Computed values

Q: What does r2SCAN meta-GGA give for wurtzite CdTe (space group P63mc) (+2% biaxial strain in the (11-20) plane)?
A: The energy relative to the unstrained cell is 5.454 meV/atom and the mean in-plane stress, positive in tension is 1.247 GPa.

Task: estimate the MACE-MPA-0 (machine-learned potential) result for Ba2IrZnN (space group P4/mmm) (+1% uniaxial strain along [110]).
Answer: energy relative to the unstrained cell 0.148 meV/atom and uniaxial stress, positive in tension 0.179 GPa

Q: What does CHGNet 0.3.0+D3(BJ) (machine-learned potential) give for tetragonal niobium(III) nitride (space group #109) (ε_biax = +2.4% in the (001) plane)?
A: The energy relative to the unstrained cell is 14.60 meV/atom and the mean in-plane stress, positive in tension is 9.835 GPa.

Task: estimate the r²SCAN+D3(BJ) result for orthorhombic yttrium sulfofluoride (space group #62) (ε_biax = -3% in the (001) plane).
Answer: energy relative to the unstrained cell 14.53 meV/atom and mean in-plane stress, positive in tension -4.085 GPa